{"formula": "electron-induced dipolar dissociation of gaseous AlCl(OSiH3) into AlCl⁺ and SiH3O⁻", "xc": "ωB97M-V//ωB97X-D3(BJ)", "remark": "not checked against measurements", "thermochemical threshold Eth(0 K) [eV]": 9.59}
{"formula": "wurtzite ZnO", "sg": "P63mc", "case": "carbon replacing oxygen (C_{O}), charge +1, spin 3/2, about C3v symmetry, nucleus: Zn with 4 O at 1.96 to 1.99 Å, 3.81 Å from the atom with the most spin, mean of 6 alike", "xc": "PBEsol on HSE06 geometries", "remark": "this charge is never the stable one; the isotropic part lacks core polarization", "⁶⁷Zn Fermi contact parameter a [MHz]": -0.93, "⁶⁷Zn dipolar hyperfine coupling T (A∥ = a_iso + 2T) [MHz]": 0.07}
{"formula": "amorphous phase of In-Ga-Zn-O with 10:1:1 cation stoichiometry", "case": "O atom (neighbours Zn at 2.02 Å (which has 5 O), In at 2.12 Å (5 O), In at 2.19 Å (6 O), In at 2.23 Å (6 O); 2.54 Å from the defect) at an O vacancy (charge 0; the missing O was bonded to 4 In; nearest metals In at 1.7 Å, In at 2.3 Å, In at 2.6 Å, In at 2.7 Å and Ga at 3.4 Å), spectrum broadened by 1 eV, photon energies calibrated using the experimental ZnO peak", "xc": "r²SCAN with a full core hole", "remark": "such values missed their lab check; a learned potential made the glass; it may ionize in a larger cell", "O K-edge onset energy (σ = 0.25 Mb) [eV]": 531.36, "O K-edge XAS centroid (528–548 eV) [eV]": 538.43, "position of the 1st of 4 absorption peaks at the O K edge [eV]": 532.6, "energy position of oxygen K-edge XANES peak 2 of 4 [eV]": 534.7, "O K-edge absorption peak energy (3rd of 4 peaks) [eV]": 539.6, "energy position of peak 4 of 4 in the O K-edge X-ray absorption near-edge structure [eV]": 544.2}
{"formula": "amorphous SiO2 with 4.1 OH per 100 Å² of surface", "case": "reaction O-H* + MoF6 → O-MoF5* + HF at a full inhibitor layer of (dimethylamino)trimethylsilane (bound by SiMe3(NMe2) + H* → SiC3H9* + C2H7N; 2.8 per nm²), less one molecule per cell,, surface cell area 1.45 nm², p = 10 Pa", "xc": "transition-state theory on r²SCAN+rVV10", "remark": "not checked against measurements; one patch of a glass that a learned potential made; the slab has a lower form; with estimated vibrations", "log10 of the site-normalized net reaction rate in s⁻¹ at 250 °C, with competing channels neglected": -5.2, "log10 of the site-normalized net reaction rate in s⁻¹ at 400 °C, with competing channels neglected": -4.1, "log10 of the site-normalized net reaction rate in s⁻¹ at 550 °C, with competing channels neglected": -3.4}
{"formula": "4H-SiC", "case": "complex of fluorine replacing carbon and a vacant silicon site (F_{C}–Va_{Si}), 4H polytype, charge +1, spin 1, on the hexagonal site of Si and the quasi-cubic site of C, about Cs symmetry, nucleus: Si with 4 C at 1.83 to 1.90 Å, 1.83 Å from the atom with the most spin, mean of 2 alike, the lower in isotropic coupling's size of 2 such", "xc": "r²SCAN on HSE06 geometries", "net spin within the atom's Voronoi cell [electrons]": 0.009}
{"formula": "amorphous In-Zn oxide (In:Zn = 5:1)", "case": "O atom (neighbours In at 2.12 Å (which has 5 O), In at 2.23 Å (6 O), In at 2.40 Å (6 O), In at 2.43 Å (6 O); 1.73 Å from the defect) at an O vacancy holding one H (charge +1; as H on metal; the missing O was bonded to 4 In; nearest metals In at 2.2 Å, In at 2.3 Å, In at 2.5 Å, In at 2.7 Å and Zn at 2.9 Å)", "xc": "r2SCAN", "remark": "such values missed their lab check; a learned potential made the glass; the sign means little, as η is near 1", "¹⁷O C_Q [MHz]": 1.40, "η (EFG)": 0.82}
{"formula": "the gas-phase reaction Si(CH3)3(OCH3) + Si(NH2)4 → Si(CH3)3(NH2) + Si(NH2)3(OCH3)", "case": "second reactant: a molecular model of an amino group; surface modeled: silicon nitride", "xc": "transition-state theory with Eckart tunneling on ωB97M-V//ωB97X-D3(BJ)", "remark": "not checked against measurements; part of the path wasn't followed, so the barrier may be higher", "log10 k_HPL at 100 °C (k in cm³/molecule/s)": -28.5, "log10 k_HPL at 200 °C (k in cm³/molecule/s)": -26.0, "log10 k_HPL at 300 °C (k in cm³/molecule/s)": -24.3, "log10 k_HPL at 400 °C (k in cm³/molecule/s)": -23.2}
{"formula": "gaseous AlCl2(OMe)⁻", "case": "doublet, anion of: dichloro(methoxo)aluminium", "xc": "ωB97X-D3(BJ)", "centre-to-ligand Al–Cl distance [Å]": 2.214, "aluminum–oxygen distance [Å]": 1.746, "Cl–Al–Cl angle [degrees]": 106, "angle Cl-Al-O [degrees]": 108}
{"formula": "AlN (wurtzite), Li content 2.08% and Ti content 4.17% of cation sites", "case": "no applied stress, one SQS realization with cell contents Al45Ti2LiN48", "xc": "r2SCAN", "remark": "the same calculation in r2SCAN+rVV10 missed its lab check", "squared thickness-mode coupling factor k_t² [%]": 7.5}
{"formula": "pseudomorphic Cu film on Rh(100)", "case": "1 ML coverage", "xc": "r²SCAN+rVV10", "workfunction [eV]": 4.49, "shortest bond from the contact layer to a substrate Rh atom [Å]": 2.57, "Bader atomic charge averaged over the first layer [e]": 0.10, "absolute Hirshfeld spin moment per atom of the top layer [μB]": 0.00, "top-layer d-band center, εd − EF [eV]": -2.13}
{"formula": "one H2 molecule on free-standing graphene with a divacancy whose 4 rim atoms are replaced by N", "xc": "HSE06-D3(BJ) on r²SCAN+rVV10 geometries", "remark": "r2SCAN+rVV10 missed its lab check on the few such cases measured; one such state, which may not be the lowest", "energy relative to the free gas (dissociated and chemisorbed) [eV]": -3.23}
{"formula": "perovskite SrTiO3 with 4 Sr replaced by Ca in a supercell of 8 formula units", "case": "one quasi-random cell, (001) film clamped to the lattice of SrVO3, space group Pm", "xc": "r²SCAN+rVV10", "remark": "not checked against measurements; for one orientation of the dopants", "average Sr bond length [Å]": 2.654, "d_min of Sr bonds [Å]": 2.461, "ECN of Sr": 10.1, "max. Sr displacement from ideal site [Å]": 0.12, "average Ca bond length [Å]": 2.519, "d_min of Ca bonds [Å]": 2.309}